Simulation summary

tetragonal HfTaC₂ in P4̄m2 by MS2 (remark: doubtful: it includes the strain energy of another functional's geometry) -> energy of mixing from HfC and TaC in the F-43m structure -34.45 meV/atom